Computed values

| Crystal | System | Method | Remark | Solution energy with α-cristobalite consumed and monoclinic ZrO$_{2}$ released [eV per Si] | Change in the vacuum level difference across the slab relative to the undoped slab (surface closer to the dopants minus surface farther away) [eV] |
|---|---|---|---|---|---|
| unsupported (111) nanosheet comprising 6 cationic layers of m-ZrO$_{2}$ (P21/c) | bare, 1 Si substituting Zr per 49 Å² of cell area, dopants in the first cation layer at the surface | LDA on r2SCAN+rVV10 geometries | not checked against measurements | 0.242 | 0.31 |